Calculated properties

| Compound | System | Method | Remark | Mean ICOHP of the intact Sr–O back bonds before modification, for surface Sr bonded to 1 Cl of the added atoms [eV] | Bond-averaged ICOHP for intact back bonds from surface Sr with 1 added Cl to neighboring O, after modification [eV] |
|---|---|---|---|---|---|
| tetragonal SrTiO3(001) (TiO2 termination), clean at the outset, after O→Cl exchange of 5.0 O per nm² with 2 Cl per O removed | 1.21 nm² slab cell | r²SCAN+rVV10 | a rebuilt layer, which a real surface needn't reach; from a provisional projection | -0.58 | -0.49 |